transition-state theory on RPBE//r²SCAN+rVV10 predicts that the etch step Br2(g) → Br (on a further Ge) + Br (on the site's own Ge), with the surface's Ge-Ge and Ge-Ge (the named bond) parted, and Ge-H formed (the first reaction of Br2 near the Ge-Ge back bond of (*Ge)3GeH) on H-terminated Ge(111) (one H per surface Ge atom) (1.25 nm² supercell) (remark: r2SCAN+rVV10 missed its lab check on barriers; a lower path may exist; another bond may react more easily) has a log10 of the elementary-step rate per free surface site in s⁻¹ from the gas at p = 1 Torr and T = 25 °C of -10.6, a log10 of the elementary-step rate per free surface site in s⁻¹ from the gas at p = 1 Torr and T = 250 °C of -4.7 and a log10 of the elementary-step rate per free surface site in s⁻¹ from the gas at p = 1 Torr and T = 600 °C of -1.4.
DFT (PBEsol) predicts that tetragonal (P42/nmc) HfO2 with C on 3.12% of the anion sites and compensating vacancies on 3.12% of the O sites (stress-free, Hf32C2O60 cell) (remark: the same calculation in r2SCAN+rVV10 missed its lab check; the tetragonal cell is distorted, and is tetragonal only on average) has a tr(ε^S)/3 (static, relative) of 44.2, a smallest principal component of the clamped static dielectric tensor of 23.2, an intermediate principal static dielectric constant (strain-clamped) of 45.7 and a largest principal low-frequency dielectric constant, clamped (fixed strain) of 63.6.
ωB97M-V//r²SCAN+rVV10 predicts that the reaction Ca* + 2 F* + Si(CH3)3(OCH3)(g) → Ca vacancy + CaF(OCH3)(g) + SiF(CH3)3(g) at a top Ca atom (originally bonded to 7 F) on CaF2(111) (1.52 nm² cell) (remark: r2SCAN+rVV10 missed its lab check on which materials etch) has an overall reaction energy per removed atom of 6.79 eV.
RPBE on r²SCAN geometries gives Pd_Hf substitutional defect in amorphous Hf41Si11N48 (unweighted average over sites) (remark: not checked against measurements; a learned potential made the glass; some hops don't start from their lowest state; only 1 site gave a value; sites were chosen for an easy hop of the host's atom) a binding energy of the solute–V_Hf pair at neighbouring sites (positive = bound) of -1.08 eV.
DD-PBE0 on HSE06 geometries gives Al on Si's site next to Al on Si's site in 4H-SiC in P63mc (4H polytype, charge 0, spin 1, on the quasi-cubic site of Si and the quasi-cubic site of Si, about Cs symmetry) (remark: the ground state is unsure; probably depends on the cell's size) a total aluminum spin population of 0.06 electrons, a total carbon spin population of 1.87 electrons and a total silicon spin population of 0.07 electrons.
PBEsol ΔSCF on r²SCAN+rVV10 geometries gives a C atom (bonded to 2 C and O) of intact adsorbed hexafluoroacetylacetone (enol) on bare β-Ga2O3(010) (coverage 0.73 per nm²) (remark: not checked against measurements; the surface is metastable, as it has a lower form; at best metastable, as a reacted form is lower; a bond of the surface opens) a XPS chemical shift of C 1s referenced to C bound to O and 2 C in gaseous Hhfac, with bond lengths to heavy atoms of 1.31, 1.36 and 1.52 Å of -1.34 eV.
DFT (r2SCAN) predicts that an N vacancy near the interface of Si3N4 on Si(111) (3.2 Å into the amorphous Si3N4 from interface 1, at a site bonded to 3 Si) (remark: one site in one model; the same calculation in HSE06 missed its lab check) has an energy of the +1/0 charge transition level above the valence-band maximum of silicon of 0.05 eV and an energy of the 0/-1 charge transition level above the valence-band maximum of silicon of 0.67 eV.
rev-vdW-DF2 on r²SCAN+rVV10 geometries gives one triplet O2 molecule in non-crystalline Ta3N5 (lowest-energy interstitial site of one cell, centre 2.54 Å from the nearest pristine host atom, shortest contact with the host O···Ta 2.36 Å) (remark: not checked against measurements; a learned potential made the glass; bonds of the glass change; the search can miss sites where the gas takes an electron or reacts; for the intact gas, which may also react with the glass; the gas is partly an ion, which semilocal DFT favours; some of the gas's spin passes to the glass) an incorporation energy relative to the isolated gas species (negative if bound) of 0.40 eV.
PW6B95-D3(BJ)//ωB97X-D3(BJ) gives the gas-phase ligand exchange Ti(CH3)2Cp2 + AlCl3 → Ti(CH3)Cp2Cl + Al(CH3)Cl2 (remark: not checked against measurements; the saddle lies below the separated products) a singlet TS enthalpy relative to isolated reactants (T = 298 K) of -76.1 kJ mol⁻¹.
DFT (r2SCAN) predicts that an extra Al atom in amorphous Ge2As3Se5 (charge +1, mean over cells' lowest sites) (remark: a learned potential made the glass; the guest binds to a flaw of the glass in some cells) has a Bader charge of Al of 2.16 e and a M_tot of 0.0 Bohr magnetons.
rev-vdW-DF2 gives an ordered monolayer of the amine C10H6F17N (R-NH2 → RNH2*, R = 1H,1H,2H,2H-perfluorodecyl) on bare Al(111) (2.42 molecules per nm², 1 per cell) (remark: not checked against measurements) a work function of the bare surface of 4.27 eV.
hybrid DFT (HSE06) gives rhodium on the gallium site (Rh_Ga) in wurtzite gallium mononitride (charge +1, spin 1/2, about C1 symmetry, nucleus: Ga with 4 N at 1.93 to 1.98 Å, 3.25 Å from the atom with the most spin) (remark: the isotropic part lacks core polarization) a gallium-69 hyperfine parameter along the principal axis of weakest coupling of 27.9 MHz, a gallium-69 hyperfine parameter along the principal axis of second-strongest coupling of 29.2 MHz and a gallium-69 hyperfine parameter along the principal axis of strongest coupling of 37.2 MHz.